- [Ge(C3H4O3)(OH)4]²⁻ in aqueous solution, octahedral, singlet, ligand bound by 1 alcohol O and 1 carboxyl O; ligand, in any protonation state: L-lactate: ωB97M-V/SMD//B3LYP-D4 with no outer waters q_IAO(Ge) 1.64 e, intrinsic atomic orbital charge on the L-lactate ligand -1.31 e, mean partial charge per coordinated hydroxide in the intrinsic atomic orbital basis -0.58 e, most positive H atomic charge (IAO) 0.380 e